Simulation summary

Cs2SiS3 in C2/m | DFT-HSE06 | lattice parameter a: 13.94 Å | lattice constant b: 7.228 Å | c: 10.15 Å
orthorhombic GaZnBa in No. 62 | DFT-r2SCAN | lattice parameter a: 8.191 Å | lattice constant b: 4.965 Å | c: 7.556 Å | density: 5.888 g/cm³ | average distance from each atom to its closest neighbor: 2.912 Å | minimum atomic pair distance r_min: 2.721 Å
orthorhombic BeRbCl3 in No. 36 | DFT-r2SCAN | lattice parameter a: 6.918 Å | lattice constant b: 13.51 Å | c: 5.761 Å
tetragonal Al3NiPtRu in No. 99 | DFT-r2SCAN | lattice parameter a: 3.031 Å | c: 8.575 Å
orthorhombic VTaO5 in No. 62, Pd at the vanadium position, 1 out of 4 | DFT-r2SCAN | lattice parameter a: 12.07 Å | lattice constant b: 5.634 Å | c: 6.698 Å | doped-site bond distance d_avg, averaged over the 4 nearest neighbours: 1.861 Å | volumetric strain based on volume per atom: -1.179 %
orthorhombic SiBi3S6 in No. 36 | DFT-PBEsol | lattice parameter a: 10.84 Å | lattice constant b: 13.68 Å | c: 6.591 Å
orthorhombic PdPtMo in No. 44 | DFT-r2SCAN | lattice parameter a: 2.757 Å | lattice constant b: 3.942 Å | c: 8.252 Å | density: 14.72 g/cm³ | average distance from each atom to its closest neighbor: 2.725 Å | minimum atomic pair distance r_min: 2.711 Å
InGa5BAs7 in R3m, Be substituting for Ga (site 3 of 5), 20% Be | DFT-r2SCAN | lattice parameter a: 3.899 Å | c: 68.39 Å | doped-site bond distance d_avg, averaged over the 4 nearest neighbours: 2.325 Å | volumetric strain based on volume per atom: -3.724 %
tetragonal Sn3Au2In2 in No. 107 | DFT-PBEsol | lattice parameter a: 3.297 Å | c: 29.74 Å
CrPd4Au4 in I4/mmm | DFT-PBEsol (remark: not the ground state) | lattice parameter a: 8.448 Å | c: 3.904 Å
rhombohedral Ti2MgCaO6 in No. 146 | DFT-HSE06 | lattice parameter a: 5.168 Å | c: 14.31 Å
tetragonal Ni5Rh4 in No. 139 | DFT-r2SCAN | lattice parameter a: 7.792 Å | c: 3.623 Å | density: 10.64 g/cm³ | average distance from each atom to its closest neighbor: 2.552 Å | minimum atomic pair distance r_min: 2.522 Å
cubic Rb3OI in No. 221, Br at the I position, 1 out of 7 | DFT-r2SCAN | lattice parameter a: 5.562 Å | doped-site bond distance d_avg, averaged over the 12 nearest neighbours: 3.888 Å | volumetric strain based on volume per atom: -0.719 %
rocksalt NbC, Ru at the Nb position, 1 out of 16 | DFT-r2SCAN | lattice parameter a: 4.472 Å | doped-site bond distance d_avg, averaged over the 6 nearest neighbours: 2.233 Å | volumetric strain based on volume per atom: -0.636 %
triclinic PdPt6CaSr2B2 in No. 2 | DFT-r2SCAN | lattice parameter a: 5.544 Å | lattice constant b: 5.544 Å | c: 8.367 Å
triclinic Al2In5As7 in No. 1, Fe at the Al position (site 2 of 2), 1 out of 4 | DFT-r2SCAN | lattice parameter a: 4.233 Å | lattice constant b: 7.311 Å | c: 12.66 Å | doped-site bond distance d_avg, averaged over the 4 nearest neighbours: 2.449 Å | volumetric strain based on volume per atom: -0.169 %
tetragonal Ru4YP2 in No. 136, Os at the Ru position, 1 out of 16 | DFT-r2SCAN | lattice parameter a: 7.443 Å | c: 3.764 Å | doped-site bond distance d_avg, averaged over the 9 nearest neighbours: 2.598 Å | volumetric strain based on volume per atom: 0.118 %
rhombohedral Tl2LaNaI6 in No. 146, In at the Tl position (site 1 of 2), x_In = 25% | DFT-HSE06 | lattice parameter a: 8.569 Å | doped-site bond distance d_avg, averaged over the 6 nearest neighbours: 3.521 Å | volumetric strain based on volume per atom: -0.216 %
trigonal Ga2Ir2LaSr in No. 164 | DFT-r2SCAN | lattice parameter a: 4.282 Å | c: 8.691 Å
cubic Ir3Cr in No. 221, Pd at the Cr position, 1 out of 8 | DFT-PBEsol | lattice parameter a: 3.783 Å | doped-site bond distance d_avg, averaged over the 12 nearest neighbours: 2.714 Å | volumetric strain based on volume per atom: 0.474 %
rhombohedral GaIn3Rh3 in No. 166 | DFT-r2SCAN | lattice parameter a: 8.784 Å | c: 5.538 Å
tetragonal Au4Ti in No. 87, Al at the Au position, x_Al = 6.25% | DFT-r2SCAN | lattice parameter a: 6.423 Å | c: 4.092 Å | doped-site bond distance d_avg, averaged over the 12 nearest neighbours: 2.854 Å | volumetric strain based on volume per atom: -0.450 %
Ni3Cu7 in C2/m | DFT-r2SCAN | lattice parameter a: 12.73 Å | lattice constant b: 3.557 Å | c: 4.998 Å | density: 9.310 g/cm³ | average distance from each atom to its closest neighbor: 2.484 Å | angle β between the conventional lattice vectors a and c: 101.9 degrees
tetragonal GaAuSr4 in No. 123 | DFT-PBEsol | lattice parameter a: 3.848 Å | c: 14.25 Å | density: 4.856 g/cm³ | average distance from each atom to its closest neighbor: 3.279 Å | minimum atomic pair distance r_min: 3.255 Å
chalcopyrite GaCuSe2 in No. 122, Mo at the Ga position, x_Mo = 25% | DFT-r2SCAN | lattice parameter a: 5.604 Å | c: 11.22 Å | doped-site bond distance d_avg, averaged over the 4 nearest neighbours: 2.445 Å | volumetric strain based on volume per atom: 0.812 %
cubic RhScLiSb in No. 216, Ru at the Rh position, 1 out of 8 | DFT-r2SCAN | lattice parameter a: 6.409 Å | doped-site bond distance d_avg, averaged over the 8 nearest neighbours: 2.762 Å | volumetric strain based on volume per atom: 0.076 %
CuInAl4O8 in F-43m | DFT-r2SCAN | lattice parameter a: 8.217 Å
trigonal Fe2CaBa3O9 in No. 164 | DFT-r2SCAN | lattice parameter a: 5.679 Å | c: 7.048 Å
orthorhombic AlGaNbTi in No. 47, Pb at the Ga position, 1 out of 8 | DFT-r2SCAN | lattice parameter a: 3.924 Å | lattice constant b: 4.048 Å | c: 4.104 Å | doped-site bond distance d_avg, averaged over the 12 nearest neighbours: 2.925 Å | volumetric strain based on volume per atom: 1.849 %
PdLa2Ca, (100)-oriented slab, ~11 Å thick, indexed on the ordered crystal's axes | DFT-PBEsol | lattice parameter a: 6.409 Å | lattice constant b: 10.25 Å | average distance from each atom to its closest neighbor: 2.909 Å | thickness between the outermost atoms: 10.59 Å
Ti2Pt2SSe7 in P3m1, Cl substituting for Se (site 6 of 7), 1 in 21 | r2SCAN+D3(BJ) | lattice parameter a: 3.616 Å | c: 22.98 Å | doped-site bond distance d_avg, averaged over the 3 nearest neighbours: 2.634 Å | volumetric strain based on volume per atom: 0.936 %
α-MoNiO4 in No. 12, H at the O position (site 5 of 5), 1 out of 16 | DFT-HSE06 | lattice parameter a: 9.617 Å | lattice constant b: 8.662 Å | c: 7.707 Å | doped-site bond distance d_avg, averaged over the 2 nearest neighbours: 1.894 Å | volumetric strain based on volume per atom: -0.638 %